Simulation summary

When As substituting for Te in CuAlSTe in Cc (1 in 10) is calculated with MACE-MPA-0 (machine-learned potential), the substitution energy is 0.46 eV. We ran r2SCAN meta-GGA on the (100) face of Cu₄Co₃ in I4mm (5.0-Å-thick slab) (remark: doubtful: the cells may differ in a second way, such as a distortion that only some of them made, so their differences needn't come from the stated change) and found that its electron work function is 4.56 eV. We ran HSE06 hybrid DFT on the neutral tin vacancy in SnBa₃S₄ in Pmm2 (vs. pure elements, 32 atoms/cell) and found that its formation energy is 0.25 eV. We ran r2SCAN meta-GGA on Br substituting for O in Sn2OF5 in C2/m (1 in 4) and found that its cell parameter a is 9.339 Å, its b lattice parameter is 6.982 Å, its unit-cell parameter c is 8.628 Å and its relative change in volume per atom is 8.891 %. When the neutral lanthanum vacancy (8-fold site) in ZnLa₄Mg₃ in P4/mmm (vs. pure elements, 32 atoms/cell) is calculated with PET-OMat-S (machine-learned potential), the formation energy is 1.63 eV. When germanium on the carbon site (site 1 of 6) in MoTiSiC₃ in P3m1 (1 in every 18 substituted) is calculated with PBEsol+DMFT, the largest long-lived d-shell local moment in the paramagnetic state is 0.060 μB and the max. instantaneous d moment is 1.743 μB. When InPt₄Pd₄ in I4/mmm is calculated with DFT (PBEsol), the theoretical band gap E_g is 0.00 eV. When the (100) surface of alpha-TeO2 in P41212 (7.3 Å film) is calculated with mBEEF (remark: doubtful: it includes the strain energy of another functional's geometry), the γ_surf is 0.35 J/m2. When AcFBrI in R3m is calculated with HSE06+D3(BJ), the effective mass of electrons is 0.65 mₑ. When the (100) face of CaK₂Br₄ in C2/m (12.2-Å-thick slab) is calculated with N12-SX, the theoretical band gap E_g is 5.37 eV. When Ba₂GeTe₅ in Cm is calculated with DFT (PBEsol), the density of states within about 0.4 eV of the Fermi energy is 0.166 states/eV per atom. When Sn₃VSe₈ in P-3m1 is calculated with DFT-LDA (remark: doubtful: it includes the strain energy of another functional's geometry), the ΔH_mix relative to SnSe₂ (P-3m1) and VSe₂ (P-3m1) is 59.52 meV atom⁻¹. We ran DFT-LDA on Cu substituting for Ni in ScNi6Si6 in P-31m (1 in 18) (remark: doubtful: it includes the strain energy of another functional's geometry) and found that its substitution energy is 1.00 eV. When the (010) face of Ag₂SiTe₃ in Cc (6.6-Å-thick slab) is calculated with r2SCAN meta-GGA, the theoretical E_g^dir is 0.495 eV. When Cu₃Ni₃Co in R3m is calculated with GAM, the density of states within about 0.2 eV of the Fermi energy is 0.984 states/eV per atom, the spin polarisation in the vicinity of the Fermi level is -70.39 % and the highest spin moment of any atom is 1.800 μB. We ran PBEsol+D3(BJ) on the (100) surface of Na2TlPO4 in I-42m (8.4 Å film) and found that its electron affinity (EA) is 3.38 eV.